{"formula": "YScAl2O6", "sg": "R32", "xc": "HSE06 hybrid DFT", "remark": "doubtful: it includes the strain energy of another functional's geometry", "enthalpy of mixing ΔH_mix from the R-3c end members YAlO3 and ScAlO3 [meV/atom]": 13.85}